| compound | symmetry | method | formation enthalpy [eV atom⁻¹] |
|---|---|---|---|
| Cu2NpI6 | C2/m | r2SCAN+rVV10 | -0.68 |